DFT results

We ran r²SCAN on sodium diffusing interstitially in hexagonal La₂O₃ (path: the lowest for long-range travel within one plane, charge +1) (remark: it may have changed its form; not checked against measurements) and found that its migration barrier E_m (ε_biaxial = -2%, (001) plane) is 1.315 eV. We ran transition-state theory on rev-vdW-DF2//r2SCAN+rVV10 on the reaction HfI4 → HfI3* + I* at a full inhibitor layer of butanal (bound by butanal → C4H7O* + ½ H2; 3.8 per nm²) on Ru(0001) (clean surface) (supercell area 1.57 nm², p_gas = 10 Pa) (remark: not checked against measurements; from a constrained structure, not a true saddle; the inhibitors move aside, over an unknown barrier; the rate leaves out the wait in a deeper state, so may be far too fast; the top may be a constrained point on the way into the layer; with estimated vibrations) and found that its log10 of the net rate per site in s⁻¹ at 150 °C, for this reaction in the absence of competing ones is -0.5, its log10 of the net rate per site in s⁻¹ at 250 °C, for this reaction in the absence of competing ones is -0.8 and its log10 of the net rate per site in s⁻¹ at 350 °C, for this reaction in the absence of competing ones is -1.0. When the reaction [C2H3O2]* + MoO2Br2 → Br* + [C2H3O2]MoO2Br at a full inhibitor layer of acetic acid (bound by AcOH + OH* → C2H3O2* + H2O; 3.4 per nm²), less one molecule per cell, on amorphous SiO₂ with 4.1×10¹⁴ OH/cm² (slab cell with a surface area of 1.45 nm²) is calculated with r2SCAN+rVV10 (remark: not checked against measurements; one patch of a glass that a learned potential made; the slab has a lower form), the transition-state level, with the zero of energy at the separated reactants is 1.05 eV, the energy barrier with respect to the adsorbed state is 1.89 eV, the final-state energy with products adsorbed, relative to reactants at infinite separation is -0.25 eV and the net reaction energy with reactants and products at infinite separation is 0.47 eV. When Hf on Ge's site in zinc-blende GeSi [F-43m] (ordered model, neutral, Hf relaxed off the site, 1e20 defects/cm³) is calculated with HSE06 (partly with r2SCAN force constants) + T-matrix and Boltzmann transport (remark: the same calculation in r2SCAN missed its lab check; from a small supercell, whose images affect the defect strongly; the real, disordered material conducts heat much less well), the mean phonon relaxation rate due to defect scattering at 0.5 THz is 0.084 ns⁻¹, the mean phonon relaxation rate due to defect scattering at 1 THz is 2.6 ns⁻¹, the mean phonon relaxation rate due to defect scattering at 1.5 THz is 77 ns⁻¹, the mean phonon relaxation rate due to defect scattering at 2 THz is 160 ns⁻¹, the mean phonon relaxation rate due to defect scattering at 3 THz is 130 ns⁻¹ and the mean phonon relaxation rate due to defect scattering at 4 THz is 90 ns⁻¹.